Computed values

At the rev-vdW-DF2 level, CCO_ads on rhodium (100) shows a minimum adsorbate–surface C–Rh distance of 2.13 Å, an adsorbate C–C bond length of 1.35 Å and a d(C–O) in the adsorbate of 1.16 Å.